Calculated properties

- cubic Cs₂NaAlCl₆ in Fm3̄m, (001) in-plane biaxial strain of -2%: DFT (PBEsol) (remark: doubtful) hole effective mass (harmonic mean over directions) 1.490 m_e
- tetragonal KMgSb in P4/nmm, (110) in-plane biaxial strain of -1.5%: DFT-LDA energy relative to the unstrained structure 2.732 meV atom⁻¹, average in-plane normal stress (+ tensile, − compressive) -0.975 GPa